crystal	space group	case	functional	computed Eg [eV]
Rh2NiAl3	P4/mmm	(110) surface, 8.4 Å film	r²SCAN+SOC	0.0